Within LAK on r2SCAN geometries, an O atom (bonded to 1 In and 2 Zn; 3.22 Å from the defect) at an O vacancy holding one H (charge +1; as H on metal; the missing O was bonded to 1 In and 3 Zn; nearest metals Zn at 1.8 Å, Zn at 2.0 Å, In at 2.2 Å, Zn at 2.6 Å and Ga at 3.3 Å) in amorphous InGaZnO4 (remark: such values missed their lab check; a learned potential made the glass) is found to have a quadrupole coupling C_Q of ¹⁷O of 4.90 MHz.